Simulation summary

Crystal, System, Functional, Remark, "E_form in charge state q = 0, referenced to the as-built neutral configuration [eV]"
regular Si atom (as a self-trapping site) near the interface of HfO2/SiO2 on Si(110), "1.6 Å into the amorphous SiO2 from interface 3, the second interface of SiO2 with HfO2, at a site bonded to 4 O, Fermi level at the VBM of Si", HSE06, one site in one model; not checked against measurements, 0.00